r2SCAN gives In2Ga3Al2As7 (space group R3m) (remark: without LO-TO splitting) a highest-frequency Γ mode without LO–TO splitting of 376 cm-1.